individual Mn atom on the (0001) surface of Zn by r²SCAN+rVV10 (remark: functionals disagree on its spin) → distance to the nearest Zn atom (at its lowest site) 2.60 Å, height above the clean surface's outermost atom (at its lowest site) 2.04 Å, Bader charge (at its lowest site) 0.38 e, magnitude of its Hirshfeld spin moment (at its lowest site) 5.19 μB